{"compound": "HfTiGeSi3", "space_group": "C2", "system": "(100) surface, 4.3 Å film", "method": "r2SCAN", "remark": "doubtful: it includes the strain energy of another functional's geometry", "E_surf [J m-2]": 1.5}
{"compound": "rock-salt ScSe", "space_group": "Fm-3m", "system": "(001) surface, 5.4 Å film", "method": "PET-OMat-S (machine-learned potential)", "E_surf [J m-2]": 0.2}
{"compound": "orthorhombic InSn (010)", "space_group": "Cmme, #67", "system": "film 9.3 angstroms in thickness", "method": "PBE", "E_surf [J m-2]": 0.4}
{"compound": "hexagonal TaGe2 (0001)", "space_group": "P6222, #180", "system": "film 9.0 angstroms in thickness", "method": "PBE", "remark": "doubtful: it includes the strain energy of another functional's geometry", "E_surf [J m-2]": 1.7}